* TlCuCrCl6 (C2): r2SCAN+U+rVV10 ΔEf -1.10 eV per atom
* Sc₃Ir₂Sn₃ (P-62m): r²SCAN ΔEf -0.80 eV per atom
* CaPd4In3 (P4/mmm): r²SCAN ΔEf -0.64 eV per atom
* Y₆C₂NS₃ (C2/m): r²SCAN ΔEf -1.75 eV per atom
* Sc₈GeTe₄Se₃ (R-3m): r²SCAN ΔEf -1.49 eV per atom
* Cu₃Ge (P6₃/mmc): r²SCAN ΔEf 0.02 eV per atom
* Ba₃InTe₂O₉ (P-3m1): r²SCAN ΔEf -2.07 eV per atom
* CsGeVCl6 (P312): r2SCAN+U+rVV10 ΔEf -1.46 eV per atom
* C₂₄H₄₄Cu₂O₁₀ (P-1): r2SCAN+rVV10 ΔEf -0.38 eV per atom
* Sr₂InGa₇ (P-4m2): r²SCAN ΔEf -0.46 eV per atom
* TlRhPaS₃ (Cmcm): r²SCAN ΔEf -1.22 eV per atom
* La₂ZnPtO₆ (C2/m): r²SCAN ΔEf -2.45 eV per atom
* K3TaTeSe3 (R3m): r2SCAN+rVV10 ΔEf -1.22 eV per atom
* Ba7Rh(BO3)6 (R-3): r²SCAN ΔEf -2.81 eV per atom
* Mg₈Al₃ (P-1): r²SCAN ΔEf 0.02 eV per atom
* Nb₃CuAl₃Si₂ (P-62m): r²SCAN ΔEf -0.46 eV per atom
* half-Heusler ZrNiGe (F-43m): r²SCAN ΔEf -0.85 eV per atom
* Pr₂Cu₂O₅ (Pbam): r²SCAN ΔEf -2.32 eV per atom
* Ba₄Te₂SeS (P2/m): r2SCAN+rVV10 ΔEf -2.24 eV per atom
* Ti₃Au₄In (P4/mmm): r²SCAN ΔEf -0.39 eV per atom
* NiCoGaO4 (P4122): r2SCAN+U ΔEf -1.60 eV per atom
* filled β-Mn-type Mo₃Pt₂N: r²SCAN ΔEf -0.41 eV per atom
* MnRh6Pd (P4/mmm): r²SCAN ΔEf -0.06 eV per atom
* Sn(SO₄)₂ (C2/m): r2SCAN+rVV10 ΔEf -1.40 eV per atom [measured: Sn(SO4)2 (phase not stated): formation enthalpy = -393.4 kcal/mol (single crystal, 298 K)]